Calculated properties

crystal & space group & case & method & closest iron–oxygen distance, charge state 0 [Å] & displacement of Fe from the lattice site in charge state 0 [Å] & closest iron–oxygen distance, charge state -1 [Å] & displacement of Fe from the lattice site in charge state -1 [Å] & closest iron–oxygen distance, charge state -2 [Å] & displacement of Fe from the lattice site in charge state -2 [Å] \\
\hline
rhombohedral YOF & R-3m & Fe on Y's site & r2SCAN meta-GGA & 1.92 & 0.54 & 1.98 & 0.43 & 1.90 & 0.98 \\